DFT-r2SCAN run on orthorhombic Mn4CoSiB2 (space group Amm2) finished: density = 6.60 g/cm³, energy above competing phases = 120 meV/atom, cohesive energy = 4.64 eV/atom, states at Fermi level = 0.45 per eV per atom
r2SCAN+rVV10 run on monoclinic CrGeI4 (space group P2/m) finished: bulk modulus = 19 GPa
r2SCAN+rVV10 run on monoclinic BiSc2Se5 (space group C2/m) finished: density = 5.49 g/cm³, energy above competing phases = 57 meV/atom, cohesive energy = 4.38 eV/atom
r2SCAN+rVV10 run on monoclinic Ge5C2F2 (space group P21/m) finished: density = 4.26 g/cm³, energy above competing phases = 96 meV/atom, cohesive energy = 4.81 eV/atom, states at Fermi level = 0.04 per eV per atom
r2SCAN+U run on inverse trirutile Cr2WO6 finished: spin polarisation of a current along its best direction = 0.00 %, largest altermagnetic splitting = 0.00 eV, mean altermagnetic splitting = 0.000 eV, lead of the best altermagnetic order over the best other = -15.1 meV per magnetic atom
DFT-r2SCAN run on Sc11TiCo7B16 (space group P6/mmm) finished: shear modulus = 85 GPa, Young's modulus = 217 GPa
r2SCAN+rVV10 run on tetragonal ordered Mg0.5Zn0.5Sb (space group P4/nmm) finished: volume = 32 Å³ per atom
HSE06 fit to orders run on triclinic FeVO3 (space group P-1), transition: Néel finished: Curie-Weiss temperature by the fit to orders in HSE06 = -799 K
DFT-r2SCAN run on tetragonal HfTiReAu (space group P4/nmm) finished: volume = 17 Å³ per atom
r2SCAN+rVV10 run on monoclinic SnRu2Se4 (space group P21) finished: density = 7.86 g/cm³, energy above competing phases = 84 meV/atom, cohesive energy = 4.37 eV/atom, states at Fermi level = 0.11 per eV per atom
DFT-PBEsol run on Fe7B3 (space group P63mc) finished: density = 7.80 g/cm³, energy above competing phases = 56 meV/atom, states at Fermi level = 0.74 per eV per atom
AFQMC on cohesion (against r2SCAN+rVV10) run on orthorhombic Si3PCl (space group Pmn21) finished: correction by AFQMC to the cohesive energy = -0.03 eV per atom
DFT-r2SCAN run on tetragonal Y4CoPd11 (space group I4/mmm) finished: density = 9.64 g/cm³, energy above competing phases = 34 meV/atom, cohesive energy = 4.94 eV/atom, states at Fermi level = 0.29 per eV per atom
r2SCAN+rVV10 run on monoclinic Sc2Br3 (space group C2/m) finished: bulk modulus = 20 GPa
r2SCAN+U+rVV10 run on orthorhombic Y2CoSnO6 (space group Pmc21) finished: calculated band gap = 1.8 eV
DFT-r2SCAN run on orthorhombic CuIrO3 (space group Cmmm) finished: density = 8.99 g/cm³, energy above competing phases = 138 meV/atom, cohesive energy = 4.65 eV/atom, states at Fermi level = 0.48 per eV per atom
the learned potential PET-MAD, at its own relaxed structure and not DFT's run on triclinic Mo2Se3 (space group P-1) finished: volume in a learned potential, at its own relaxed structure = 19.96 Å³ per atom, formation energy in a learned potential, at its own relaxed structures = -0.546 eV per atom, energy above rivals in a learned potential, at its own relaxed structures = 133 meV per atom
DFT-PBEsol run on trigonal Ni2Pd7Te (space group P-3) finished: density = 11.37 g/cm³, energy above competing phases = 58 meV/atom, states at Fermi level = 1.22 per eV per atom
DFT-r2SCAN run on hexagonal WNiRu (space group P-6m2) finished: formation energy = -0.1 eV per atom
DFT-r2SCAN run on CaHg2F6 (space group P-31m) finished: calculated band gap = 2.6 eV
DFT-r2SCAN run on monoclinic MnCoPt (space group Cm) finished: bulk modulus = 127 GPa
DFT-HSE06 run on monoclinic TlAgF4 (space group C2/c) finished: calculated band gap = 1.3 eV
r2SCAN+rVV10 run on Ga(CO3)F (space group P21) finished: calculated band gap = 4.8 eV
DFT-r2SCAN run on MnPt4Ag (space group P4/mmm) finished: density = 16.99 g/cm³, cohesive energy = 5.13 eV/atom, states at Fermi level = 0.79 per eV per atom